When H$_\text{i}$ diffusion in TaB$_2$ (P6/mmm, #191) (highest-energy TS for 3D migration, H neighbors: 2 B) is calculated with DFT-r2SCAN (remark: the real crystal is probably full of vacancies, unlike this ideal one), the lower vibrational energy ħω of H perpendicular to the migration path (host atoms fixed) is 191 meV and the higher vibrational energy ħω of H perpendicular to the migration path (host atoms fixed) is 232 meV. When a surface Hf atom (bonded to 6 O, and to N of the adsorbate; 1.6 Å below the adsorbate-free surface's top heavy atom) beside intact adsorbed (3-aminopropyl)triethoxysilane on hydroxylated monoclinic HfO2(-111), with 2.3 terminal OH and 2.3 bridging OH per nm² (coverage 0.76 per nm²) is calculated with HSE06 ΔSCF on r2SCAN+rVV10 geometries (remark: its lab check passed, but had no case like this; partly dissociated, with a bond stretched by over 18%; its calibration, in a metal, may not carry over; a bond of the surface opens; less sure for a transition metal in a compound), the Hf 4f7/2 core ionization energy (relative to the vacuum level of the surface with no adsorbate, calibrated using one experimental peak) is 21.41 eV. When Nb(OEt)5 adsorbed on hydroxylated α-Al2O3(0001), with 15.3 bridging OH per nm² (intact molecule, surface coverage 0.73 nm^-2) is calculated with r2SCAN+rVV10 (remark: not checked against measurements; counts from the monomer, though the vapour can be largely dimers), the E$_{ads}$ (negative for stable adsorption) is -1.97 eV. When an O atom (neighbours Zn at 1.92 Å (which has 4 O), Zn at 2.01 Å (3 O), Zn at 2.07 Å (4 O), Zn at 2.14 Å (4 O); 2.5 Å from the defect) at an O vacancy holding one H (charge +1; as H on metal; the missing O was bonded to 1 In and 3 Zn; nearest metals Zn at 1.8 Å, In at 2.1 Å, Zn at 2.3 Å, Zn at 2.5 Å and Zn at 3.6 Å) in a-InGaZnO (In:Ga:Zn = 1:1:2) is calculated with r2SCAN ΔSCF (remark: not checked against measurements; a learned potential made the glass; without the cell's charged background, about 0.2 eV higher per unit of positive charge), the O 1s BE shift vs. mean O BE of the defect-free film is 0.53 eV. We ran DFT-r2SCAN on an In atom (with a share of the trapped electrons; neighbours O at 2.16, 2.17, 2.23 and 2.28 Å; nearest metal In at 2.88 Å; 1.66 Å from the defect) at an O vacancy (charge 0; the missing O was bonded to 3 In; nearest metals In at 1.7 Å, In at 1.8 Å, In at 2.2 Å, In at 3.2 Å and Ga at 3.6 Å) in a-InGaZnO (In:Ga:Zn = 3:1:1) (remark: not checked against measurements; a learned potential made the glass; with the core hole its sign may differ) and found that its initial-state In 1s binding energy relative to the average for indium in the defect-free film is 0.30 eV and its initial-state ΔBE(In 1s) vs. the same atom without the defect is 0.70 eV. We ran DFT-r2SCAN on lithium on the zinc site adjacent to fluorine on the oxygen site in ZnGaInO$_4$ (P2/m, #10) (Ga and Zn arranged in rows, 0 charge state, oxygen site surrounded by 1 Zn at 1.98 Å and 3 In at 2.15–2.17 Å) (remark: such values missed their lab check) and found that its mean initial-state O 1s binding energy shift of 3 atoms at 2.3 Å from the defect centre, relative to the pristine crystal is -0.57 eV, its initial-state O 1s core-level binding energy shift relative to the pristine crystal for an atom 3.2 Å from the defect center is -0.41 eV, its initial-state O 1s core-level binding energy shift relative to the pristine crystal for an atom 3.6 Å from the defect center is 0.32 eV and its mean initial-state O 1s binding energy shift of 2 atoms at 3.7 Å from the defect centre, relative to the pristine crystal is 0.27 eV. We ran B2GP-PLYP-D3(BJ)//ωB97X-D3(BJ) on the gas-phase dissociative electron attachment e⁻ + SiF2(NH2) → SiF(NH2) + F⁻ (remark: not checked against measurements) and found that its thermochemical threshold at 0 K is 1.19 eV. When the gas-phase dissociative electron attachment e⁻ + SiMe(OEt)2 → Si(OEt)2 + CH3⁻ is calculated with PBE0-D3(BJ)//ωB97X-D3(BJ) (remark: not checked against measurements), the thermochemical threshold at 0 K is 1.91 eV. We ran DFT-r2SCAN on P$_\text{i}$ diffusion in AlTi (P4/mmm, #123) (highest-energy transition state of 3D migration, P with 3 Al and 3 Ti neighbors, host Al off-site) (remark: run without spin, though r2SCAN would give the crystal moments) and found that its shortest P-Al interatomic distance is 2.11 Å, its shortest P-Ti interatomic distance is 2.18 Å, its P offset from the closest perfect-lattice Al position (a vacancy) is 1.28 Å and its jump length λ of the phosphorus atom is 2.29 Å. We ran RPBE//rev-vdW-DF2 on the reaction CHNH2* → NH2* + CH* on Ru(10-11) and found that its transition-state energy relative to the adsorbed reactant is 0.96 eV. When IrCl adsorbed on Ir(111) precovered with 16.5 Si per nm² (1.03 nm² cell) is calculated with optB88-vdW//rev-vdW-DF2 (remark: the same calculation in rev-vdW-DF2 missed its lab check on clean surfaces; the surface itself rearranges; the layer rearranges into a lower form than its reference; an adsorbed state may be short-lived; the layer is metastable), the formation energy referenced to solid Ir and gas-phase HCl and H$_2$ is -1.87 eV and the change in adsorbate binding energy from the clean surface (positive = weakened, negative = strengthened) is -1.77 eV. When gaseous TiF3 (name: titanium trifluoride) is calculated with binary-encounter-Bethe (BEB) theory on Hartree-Fock orbitals with an ωB97M-V threshold (remark: not checked against measurements; Hartree-Fock's electronic state may differ from DFT's), the total EI cross section (10 eV) is 0.00383 Å², the total EI cross section (12 eV) is 0.0660 Å², the total EI cross section (15 eV) is 0.157 Å², the total EI cross section (20 eV) is 0.677 Å², the total EI cross section (30 eV) is 2.40 Å² and the total EI cross section (50 eV) is 4.27 Å². When the dissociation of gas-phase AgCl(C$_2$H$_4$) on electron capture into neutral Cl and a loose fragment complex of overall formula Ag(C$_2$H$_4$)⁻ is calculated with r2SCAN-D4//ωB97X-D3(BJ) (remark: not checked against measurements), the thermochemical threshold at 0 K is 3.18 eV. When gaseous AlMe2(iPr) (name: isopropyldimethylaluminium) is calculated with r2SCAN-D4//ωB97X-D3(BJ) (remark: not checked against measurements; the ion is at best metastable), the AEA is 0.20 eV and the VDE of the anion is 0.87 eV. We ran DFT-HSE06 on V_N near the interfaces of Si$_3$N$_4$ on polar-terminated Al$_{0.25}$Ga$_{0.75}$N (5.3 Å deep in a-Si$_3$N$_4$ on N-face Al$_{0.25}$Ga$_{0.75}$N (000-1), interface 2, 3 Si neighbours) (remark: one site in one model; includes a wider rearrangement of the stack; not converged with the cell's size; this method missed its lab check; includes rebonding) and found that its mass-weighted structural difference between the equilibrium geometries in charge states +3 and +1 is 14.9 amu^½ Å. When a C atom (bonded to 3 H and N; one of 4 alike) of intact adsorbed SiMe2(NMe2)2 on bare Rh(111) (coverage 1.01 per nm²) is calculated with r2SCAN ΔSCF on r2SCAN+rVV10 geometries (remark: not checked against measurements), the C 1s CLS (reference: C bonded to 3 H and N in gaseous BDMADMS, adsorbate-free surface WF added) is -0.16 eV, the initial-state part of the C 1s shift (relative to C bonded to 3 H and N in gaseous SiMe2(NMe2)2, after adding the adsorbate-free surface's work function) is 2.27 eV and the final-state (screening) part of the C 1s shift (relative to C bonded to 3 H and N in gaseous SiMe2(NMe2)2, after adding the adsorbate-free surface's work function) is -2.43 eV. When the gas-phase reaction Lu(OtBu)3 → Lu(OtBu)2 + OtBu is calculated with ωB97M-V//PBE0-D3(BJ) (remark: not checked against measurements), the bond strength as the dissociation enthalpy at T = 298 K is 455.5 kJ mol⁻¹, the G(products) − G(reactants) at 298 K and 1 bar is 407 kJ mol⁻¹, the G(products) − G(reactants) at 500 K and 1 bar is 371 kJ mol⁻¹ and the G(products) − G(reactants) at 700 K and 1 bar is 335 kJ mol⁻¹. When wurtzite-type ZnO with cadmium substituted on 8.33% of the cation sites (stress-free, single Zn$_{44}$Cd$_4$O$_{48}$ special quasirandom structure, collective polarization reversal through the hexagonal-BN-like intermediate) is calculated with r2SCAN+rVV10 (remark: this method missed its lab check; real films switch at far lower fields), the theoretical intrinsic coercivity from the steepest slope of the polarization-reversal path, forward is 17.2 MV/cm and the intrinsic coercive field from the maximum slope of the switching path, backward is 17.3 MV/cm. We ran DFT-r2SCAN on V_O defect in the interface region of a-La$_2$O$_3$ on a-SiO$_2$ (2.4 Å into the amorphous La2O3 from interface 1, total charge +1, reaction: H in the O vacancy → the vacancy + H on a nearby anion) (remark: one path at one site in one model; may include a change elsewhere in the stack; a lower spin state wasn't relaxed; only H's modes are counted; not checked against measurements) and found that its ΔE$_{ZPE}$‡ (forward, H) is 0.008 eV, its ZPE correction to the forward barrier (D) is 0.006 eV, its ΔE$_{ZPE}$,rev (H) is -0.190 eV, its zero-point energy correction to the reverse barrier for deuterium is -0.135 eV, its reaction ZPE change, products minus reactants, with ¹H is 0.199 eV and its zero-point energy contribution to ΔE of reaction, with deuterium is 0.141 eV. We ran r2SCAN ΔSCF on a hydroxyl's O at interstitial H (charge +1) in a-InGaZnO (In:Ga:Zn = 2:2:1) (remark: a learned potential made the glass; without the cell's charged background, about 0.2 eV higher per unit of positive charge; some sites include a lasting rearrangement of the glass) and found that its mean core-level binding-energy shift ΔE$_B$ of O 1s (4 sites bonded to 2 In and 1 Zn, zero at the O average of the defect-free film) is 1.11 eV, its O 1s core-level shift (CLS) averaged over the 3 sites with 3 In as bonded neighbours and referenced to the mean O binding energy in the defect-free film is 1.32 eV, its mean core-level binding-energy shift ΔE$_B$ of O 1s (5 sites bonded to 1 In and 1 Ga, zero at the O average of the defect-free film) is 1.18 eV, its average O 1s chemical shift for oxygen bonded to 1 In, 1 Ga and 1 Zn (4 sites, relative to the mean oxygen binding energy in the defect-free film) is 1.85 eV and its mean core-level binding-energy shift ΔE$_B$ of O 1s (3 sites bonded to 1 In and 1 Zn, zero at the O average of the defect-free film) is 1.09 eV. We ran PBE0-D3(BJ)//ωB97X-D3(BJ) on the gas-phase dissociation Et2O → CH3CHOCH2CH3 + H (parent molecule: diethyl ether) (remark: not checked against measurements) and found that its dissociation energy at 0 K is 3.82 eV. We ran r2SCAN+rVV10 on a 3-layer stack of GaS in AbbA BccB AbbA stacking (stacking listed bottom to top, anions in uppercase) and found that its vertical distance between the adjacent surface atomic planes of layers 1 and 2, counted from the bottom is 3.188 Å and its vertical distance between the adjacent surface atomic planes of layers 2 and 3, counted from the bottom is 3.188 Å. When Sr on Al's site in zinc-blende AlAs (F-43m) is calculated with r2SCAN with HSE06 band edges (remark: this method missed its lab check), the highest thermodynamically stable charge state is 1 e and the lower limit of the stable charge states is -1 e. When the reaction O-H* + Hf(NMe2)4 → O-Hf(NMe2)3* + HNMe2 (Hf(NMe2)4 = tetrakis(dimethylamido)hafnium) at a full inhibitor layer of trimethoxy(phenyl)silane (bound by SiPh(OMe)3 + H* → SiC8H11O2* + CH4O; 2.1 per nm²) on a-SiO$_2$ (4.1 OH/nm²) (cell footprint 1.45 nm², gas pressure set to 10 Pa) is calculated with transition-state theory on rev-vdW-DF2//r2SCAN+rVV10 (remark: not checked against measurements; one patch of a glass that a learned potential made; the slab has a lower form; the top may be a constrained point on the way into the layer; with estimated vibrations), the log₁₀ of the net reaction rate per surface site (s⁻¹) at 150 °C, side reactions ignored is -8.8, the log₁₀ of the net reaction rate per surface site (s⁻¹) at 250 °C, side reactions ignored is -8.5 and the log₁₀ of the net reaction rate per surface site (s⁻¹) at 350 °C, side reactions ignored is -8.2.